DFT results

1. amorphous InGaZnO4, Zn atom (bonded to 4 O at 1.92 to 2.07 Å), melt-quench model no. 5, without defects: r2SCAN (remark: such values missed their lab check; a learned potential made the glass) ⁶⁷Zn quadrupolar coupling constant C_Q -16.1 MHz, EFG asymmetry parameter η 0.63